First-principles data

Q: What does rev-vdW-DF2+U give for the BeZnS$_{2}$ (010) surface (Pmn2$_{1}$) (slab thickness = 14.5 Å)?
A: The electron affinity is 3.2 eV.

Q: What does HSE06 hybrid DFT give for the MgCd$_{2}$HgTe$_{4}$ (11$\bar{2}$0) surface (R3m) (slab thickness = 9.2 Å)?
A: The electron affinity is 3.7 eV.

Q: What does WC give for the Cu$_{2}$InAlS$_{4}$ (100) surface (I$\bar{4}$2m) (slab thickness = 10.8 Å)?
A: The electron affinity is 3.9 eV.

Q: What does HISS give for the Li$_{4}$SrAs$_{2}$ (11$\bar{2}$0) surface (R$\bar{3}$m) (slab thickness = 8.7 Å)?
A: The electron affinity is 2.3 eV.